According to PET-OMat-S (machine-learned potential), a GaCuPdLa(11-20) slab (space group R3m, No. 160) (film thickness 6.5 Å) has a surface energy per unit area of 0.98 J/m2.
At the hybrid DFT (HSE06) level, a CuSc₂Ge₂(010) slab (space group C2/m, No. 12) (film thickness 6.0 Å) (remark: doubtful: it includes the strain energy of another functional's geometry) shows a surface energy per unit area of 1.63 J/m2.
According to hybrid DFT (HSE06), a Mg₂SiO₄(001) slab (space group Fddd, No. 70) (film thickness 13.5 Å) has a surface energy per unit area of 1.17 J/m2.
At the PET-MAD-S 1.6 (machine-learned potential) level, a (010)-oriented surface of roterbärite (BiPdCuSe₃) (film thickness 7.9 Å) shows a surface energy per unit area of 0.54 J/m2.
According to DFT (PBEsol), a Sn₂GaY₆(10-10) slab (space group P-62m, No. 189) (film thickness 7.1 Å) has a surface energy per unit area of 1.18 J/m2.
According to PET-OMat-S (machine-learned potential), a SnPt₄(110) slab (space group I4/m, No. 87) (film thickness 8.9 Å) has a surface energy per unit area of 1.46 J/m2.
According to DFT (r2SCAN), an In₃NiPt₂La₃(10-10) slab (space group P-62m, No. 189) (film thickness 6.6 Å) has a surface energy per unit area of 1.16 J/m2.
According to r2SCAN+SOC, a NbTaC₂(101) slab (space group I4₁/amd, No. 141) (film thickness 4.0 Å) has a surface energy per unit area of 2.37 J/m2.
At the hybrid DFT (HSE06) level, a GaCoZr₄(101) slab (space group P4/mcc, No. 124) (film thickness 4.1 Å) (remark: doubtful: it includes the strain energy of another functional's geometry) shows a surface energy per unit area of 1.73 J/m2.
According to MS-PBEl, the (001) surface of Ti3Cr2N5 (space group Immm) (14.6 Å film) (remark: doubtful: it includes the strain energy of another functional's geometry) has a surface energy per unit area of 2.57 J/m2.
According to PET-OMAD-S (machine-learned potential), a CuAu₅(110) slab (space group P4/mmm, No. 123) (film thickness 6.1 Å) has a surface energy per unit area of 1.29 J/m2.
According to HISS, a Sn₂NiAuPd(11-20) slab (space group P3m1, No. 156) (film thickness 8.7 Å) (remark: doubtful: it includes the strain energy of another functional's geometry) has a surface energy per unit area of 1.01 J/m2.
According to DFT (PBEsol), a Ni₂ScGe₂(100) slab (space group I4/mmm, No. 139) (film thickness 5.8 Å) has a surface energy per unit area of 1.78 J/m2.
At the r2SCAN+SOC level, a PtScY(10-10) slab (space group P-62m, No. 189) (film thickness 12.2 Å) (remark: doubtful: it includes the strain energy of another functional's geometry) shows a surface energy per unit area of 1.33 J/m2.
According to r2SCAN+SOC, a Nb₈Ta(100) slab (space group I4/mmm, No. 139) (film thickness 14.7 Å) (remark: doubtful: it includes the strain energy of another functional's geometry) has a surface energy per unit area of 2.43 J/m2.
At the EAM (force field) level, an Al₃Ag₄(010) slab (space group Cm, No. 8) (film thickness 7.4 Å) shows a surface energy per unit area of 1.12 J/m2.
According to GAM, a SnZrHf(001) slab (space group Pnma, No. 62) (film thickness 13.6 Å) (remark: doubtful: it includes the strain energy of another functional's geometry) has a surface energy per unit area of 2.05 J/m2.
According to r2SCAN+SOC, a L12 Pd₃Y(111) slab (film thickness 4.7 Å) has a surface energy per unit area of 1.44 J/m2.
According to DFT-LDA, a BaSF(100) slab (space group C2/m, No. 12) (film thickness 11.7 Å) (remark: doubtful: it includes the strain energy of another functional's geometry) has a surface energy per unit area of 0.75 J/m2.
At the hybrid DFT (HSE06) level, an AgAuLa₂Mg₄(110) slab (space group Amm2, No. 38) (film thickness 4.0 Å) (remark: doubtful: it includes the strain energy of another functional's geometry) shows a surface energy per unit area of 0.92 J/m2.
According to HSE12, the (11-20) surface of FeCo5Pd2 (space group P3m1) (6.4 Å film) (remark: doubtful: it includes the strain energy of another functional's geometry) has a surface energy per unit area of 1.55 J/m2.
At the EAM (force field) level, a Co₉MoTa₂(0001) slab (space group P-3m1, No. 164) (film thickness 18.6 Å) shows a surface energy per unit area of 2.17 J/m2.
According to DFT (PBEsol), a Ga₂PdIrSr(100) slab (space group P4/nmm, No. 129) (film thickness 8.7 Å) has a surface energy per unit area of 1.12 J/m2.
At the hybrid DFT (HSE06) level, the (11-20) surface of PtAgCu5Al (space group R3m) (4.2 Å film) (remark: doubtful: it includes the strain energy of another functional's geometry) shows a surface energy per unit area of 1.22 J/m2.